| Formula | Space group | System | Theory | Remark | Result |
|---|---|---|---|---|---|
| HfO₂(1̄11) (monoclinic, hydroxylated, terminal OH 2.3/nm², bridging OH 2.3/nm²) | - | band of the bend of OH bonded to two Hf (the 2nd highest in wavenumber of 3 such; one mode per cell) at the reacting site after the step O-H* + MoO2Cl2 → O-MoO2Cl* + HCl, 1.3 nm² surface cell | rev-vdW-DF2 | such values missed their lab check in r2SCAN+rVV10; the product may have lower forms | harmonic normal-mode frequency 872 cm-1 |
| bare α-quartz SiO2(0001), closed by siloxane bridges | - | band of the antisymmetric C-H stretch of CH3 bonded to N (the highest in wavenumber of 4 such; one mode per cell) at the reacting site after the step Hf(NEtMe)4 → Hf(NEtMe)3* + NEtMe*, 1.4 nm² surface cell | r2SCAN+rVV10 | such values missed their lab check in r2SCAN+rVV10; the product may have lower forms | harmonic normal-mode frequency 3283 cm-1; anharmonic wavenumber estimated from a Morse potential 3155 cm-1; harmonic band position after H → D exchange 2428 cm-1 |
| gaseous InFBr2⁺ | - | doublet, cation of: dibromofluoroindium | ωB97X-D3(BJ) | - | harmonic vibrational wavenumber (mode 1 of 6, in increasing order) 69 cm-1; harmonic vibrational wavenumber (mode 2 of 6, in increasing order) 100 cm-1; harmonic vibrational wavenumber (mode 3 of 6, in increasing order) 121 cm-1; harmonic vibrational wavenumber (mode 4 of 6, in increasing order) 190 cm-1; harmonic vibrational wavenumber (mode 5 of 6, in increasing order) 277 cm-1; harmonic vibrational wavenumber (mode 6 of 6, in increasing order) 697 cm-1 |
| (0001)-oriented β-Si₃N₄ with 6.0 NH₂ and 6.0 NH surface species per nm² | - | band of the Si-C stretch of CH2 bonded to C and Si (mixed with the skeletal bend at Si bonded to C, two Cl and N; 2 modes per cell) at the reacting site after the step N-H* + Si(nPr)Cl3 → N-Si(nPr)Cl2* + HCl, 1.5 nm² surface cell | rev-vdW-DF2 | such values missed their lab check in r2SCAN+rVV10; the product may have lower forms | intensity-weighted ⟨ν̃_harm⟩ 730 cm-1 |
| Si(001)-2×1 surface without adsorbates | - | band of the Si-N stretch of NH2 bonded to Si (mixed with the motion of the slab's own bonds; one mode per cell) at the reacting site after the step NH3(g) → NH2* + H* (at the two atoms of one dimer (bare Si and bare Si)), 2.4 nm² surface cell | r2SCAN+rVV10 | the product may have lower forms | harmonic normal-mode frequency 842 cm-1; harmonic band position after H → D exchange 796 cm-1 |
| indium gallium zinc oxide | P2/m, no. 10 | Si_Ga–Si_Ga complex, Ga and Zn ordered in rows, charge +2, Ci but nearly C2h symmetry, local vibrational mode: the 2nd highest of 8 | RPBE at r2SCAN's lattice | its lab check passed, but had no case like this | mode frequency (harmonic) 912 cm-1 |
| wurtzite AlN | P63mc | interstitial H next to interstitial N, charge -2, Cs symmetry, local vibrational mode: the 2nd highest of 4 | HSE06 at r2SCAN's lattice | - | vibrational wavenumber in the harmonic approximation using a cell with 72 sites and a single k point 1371 cm-1 |
| gallium(III) nitride | - | Li_Ga–Si_Ga complex, charge -1, Cs symmetry, local vibrational mode: the 2nd highest of 5 found about its light atoms, mainly a stretch of N-Si | HSE06 at r2SCAN's lattice | further local modes may be missing; may lie within the host's longitudinal optical band | mode frequency (harmonic) 769 cm-1 |
| hydroxylated (1̄11) face of monoclinic-phase ZrO₂ with bridge-bonded OH at an areal density of 4.5 nm⁻² | - | band of the O-H stretch of OH bonded to two Zr (the lower in wavenumber of 2 such; one mode per cell) at the reacting site after the step O-H* + MoO2Cl2 → O-MoO2Cl* + HCl, 1.3 nm² surface cell | rev-vdW-DF2 | such values missed their lab check in r2SCAN+rVV10; the product may have lower forms | harmonic normal-mode frequency 3656 cm-1 |
| 4H-carborundum | - | Fᵢ defect, 4H polytype, charge -1, C3v symmetry, local vibrational mode: the 2nd highest of 2 found about its light atoms, mostly of atoms other than the defect's F, 2-fold degenerate, in a phonon gap | PBEsol at r2SCAN's lattice | its lab check passed, but had no case like this; further local modes may be missing | mode frequency (harmonic) 701 cm-1 |
| C | Fd-3m | As on C's site next to interstitial C, charge 0, Cs symmetry, local vibrational mode: the 3rd highest of 4 found about its light atoms | RPBE at r2SCAN's lattice | the defect's name may not fit its relaxed structure; the defect has a further local mode, which wasn't calculated | mode frequency (harmonic) 1457 cm-1 |
| bixbyite indium sesquioxide | - | Nᵢ defect, charge 0, C1 symmetry, local vibrational mode: the highest of 3, mainly a stretch of O-N | PBEsol at r2SCAN's lattice | its lab check passed, but had no case like this | mode frequency (harmonic) 1155 cm-1 |